Crystal, Space group, Method, Cell volume per atom [Å3/atom]
WCo2ZnAl4, I4/mmm, DFT (r2SCAN), 13
As3PO2S3, P21/m, r2SCAN+D4, 22
Ni2BeH, P-4m2, DFT (r2SCAN), 8
BeV2O6, C2, DFT (r2SCAN), 12
LiBaAlSb2, I-4m2, r2SCAN+rVV10, 28
Mn2Nb(CN)8, P422, DFT (r2SCAN), 22
IrSi3BAs4, P1, DFT (r2SCAN), 17
KAlSe2, I4/mcm, DFT (PBE), 27
Li5Ge, P-3m1, DFT (r2SCAN), 16
Cu4IBr3, P-43m, r2SCAN+rVV10, 23
TlLu2AsSe2, P-3m1, DFT (r2SCAN), 26
SbCNCl6, I4, optB86b-vdW, 34